| compound | case | method | remark | energy relative to 0.75 rock-salt MgO + 0.25 rock-salt BaO [meV per formula unit] |
|---|---|---|---|---|
| rock-salt MgO with 4 Ba for Mg in 16 formula units | one quasi-random cell, stress-free | DFT (LDA) | not checked against measurements; the rock-salt cell is probably only metastable; the rock-salt cell is partly reconstructed | 517.6 |